First-principles data

Q: What does RPBE ΔSCF on r2SCAN+rVV10 geometries give for a surface Co atom (bonded to H and 9 Co; level with the adsorbate-free surface's top heavy atom; one of 2 alike) beside the adsorbed product of the step H2O → OH* + H* (H2O dissociates at a bond to H) on clean Co(0001) (adsorbed at an areal density of 1.19/nm²) (remark: the product may have lower forms; about the mean of a spin-split line)?
A: The core-level Co 2p3/2 binding-energy shift (relative to the substrate's own line) is -0.17 eV.